Calculations on near-interface Sb_Si in SiO2/4H-SiC (polar faces) (within the 4H-SiC layer, 1.3 Å from its C-polar (000-1) face adjoining SiO2 at interface 2, site bonded to 4 C) with r²SCAN (remark: one site in one model; one charge is only metastable; the same calculation in HSE06 missed its lab check) yield a transition level above valence band of 4H-SiC (+1/0) of 3.06 eV.